Computed values

compound & system & theory & remark & ¹⁷O QCC (C_Q) [MHz] \\
\hline
amorphous InGaZnO_x (In/Ga/Zn molar ratio 10/1/1) & O atom (bonded to 3 In at 2.04 to 2.15 Å), pristine structure from quench run 7 & r²SCAN with semicore states & such values missed their lab check; a learned potential made the glass & 5.50 \\